Formula & Space group & Method & E$_{f}$ [eV per atom] & observed \\
\hline
CsN$_{2}$Sc$_{4}$Te$_{3}$ & P4/mmm, No. 123 & DFT (r2SCAN) & -1.47 & - \\
AgGa$_{7}$Gd$_{8}$O$_{24}$ & P$\bar{1}$, No. 2 & hybrid DFT (HSE06) & -2.60 & - \\
Pt$_{3}$Ru$_{4}$ & R$\bar{3}$m, No. 166 & DFT (r2SCAN) & 0.02 & - \\
InLiS$_{3}$SeZn$_{2}$ & Pmn2$_{1}$, No. 31 & r2SCAN+rVV10 & -1.01 & - \\
NaO$_{8}$Pa$_{3}$ & R$\bar{3}$m, No. 166 & r2SCAN+rVV10 & -3.65 & - \\
Ba3Sr3Be2O8 & P-6 & DFT (r2SCAN) & -2.83 & - \\
As$_{2}$Zr & Pnma, No. 62 & DFT (r2SCAN) & -0.96 & - \\
Ru11TcO47Br & P1 & optB86b-vdW & -0.79 & - \\
manganosite (MnO) & - & hybrid DFT (HSE06) & -1.89 & formation enthalpy = -385.3 kJ/mol (rocksalt, 298 K) \\
Cd$_{3}$Zn & P6$_{3}$/mmc, No. 194 & r2SCAN+rVV10 & 0.06 & - \\
LiNb$_{5}$O$_{10}$Sr$_{2}$ & P2$_{1}$, No. 4 & DFT (r2SCAN) & -2.78 & - \\
Al$_{2}$OSe$_{2}$ & R$\bar{3}$m, No. 166 & rev-vdW-DF2 & -1.55 & - \\